crystal & system & theory & remark & result \\
\hline
2H-WS2 (P63/mmc) with F on 1% of the S sites (3.7×10²⁰ cm⁻³) & bulk layered crystal, periodic array of neutral dopants, at the undoped r2SCAN+rVV10 lattice, site symmetry m, no spin-orbit coupling & TASK on r²SCAN+rVV10 geometries & not checked against measurements; another form is close in energy, and other methods may prefer it & energy of the conduction valley at 0.25 along K→H above the CBM, undoped host 0.023 eV; doped-minus-undoped energy of the conduction valley at 0.25 of the way from K to H relative to the conduction band edge 0.007 eV \\
S-site-doped 2H-WS2 (P63/mmc) with an atomic ratio Sb/(S + Sb) of 2.08% (7.7×10²⁰ cm⁻³) & layered crystal in bulk form, neutral dopant superlattice, r2SCAN+rVV10 cell parameters of the undoped host, SOC excluded & r²SCAN on r²SCAN+rVV10 geometries & not checked against measurements & energy of the conduction valley at 0.25 along K→H above the CBM, undoped host 0.168 eV; doped-minus-undoped energy of the conduction valley at 0.25 of the way from K to H relative to the conduction band edge 0.047 eV \\
Mo-site-doped 2H-MoSe2 (P63/mmc) with an atomic ratio Os/(Mo + Os) of 4.17% (6.7×10²⁰ cm⁻³) & layered bulk, q = 0 dopants in a periodic supercell, cell fixed at the host r2SCAN+rVV10 lattice, dopant site mm2, spin-orbit coupling not included & TASK on r²SCAN+rVV10 geometries & not checked against measurements; another form is close in energy, and other methods may prefer it & energy of the conduction valley at 0.25 along K→H above the CBM, undoped host 0.032 eV; doped-minus-undoped energy of the conduction valley at 0.25 of the way from K to H relative to the conduction band edge -0.065 eV; energy of the K valence-band valley below the valence-band maximum in the undoped host 0.330 eV; doping-induced change in the depth of the K valence valley below the VBM -0.023 eV \\
S-site-doped 2H-WS2 (P63/mmc) with an atomic ratio Te/(S + Te) of 2.08% (7.7×10²⁰ cm⁻³) & layered crystal in bulk form, neutral dopant superlattice, r2SCAN+rVV10 cell parameters of the undoped host, SOC excluded & r²SCAN on r²SCAN+rVV10 geometries & not checked against measurements & energy of the conduction valley at 0.25 along K→H above the CBM, undoped host 0.168 eV; doped-minus-undoped energy of the conduction valley at 0.25 of the way from K to H relative to the conduction band edge 0.053 eV \\